BaNbO4Rb in Pnma, #62
functional: G0W0 with the Bethe-Salpeter equation (from r2SCAN)
theoretical optical band gap (G0W0-BSE): 5.70 eV
lowest G₀W₀-BSE excitation energy at Q = 0: 5.70 eV
theoretical exciton binding energy included in the optical gap: 0.92 eV

BeC2CaO6 in C222_1, #20
functional: G0W0 with the Bethe-Salpeter equation (from r2SCAN)
remark: estimated for the indirect exciton, with the direct one at 6.85 eV
theoretical optical band gap (G0W0-BSE): 6.71 eV